Simulation summary

When LiAg3Ti2O6 (C2/m, #12) is calculated with r2SCAN, the ΔHf is -2.07 eV/atom. When ordered CdSe0.25S0.75 (I-42m, #121) is calculated with r2SCAN, the magnetization M is 0.00 μ_B/atom. We ran HSE06 on rhombohedral perovskite LaCoO3 and found that its calculated minimum direct energy gap is 2.70 eV. In experiments on it, the band gap is 0.3 eV. We ran HSE06 on CsGaH3 (P-1) and found that its calculated minimum direct energy gap is 4.21 eV.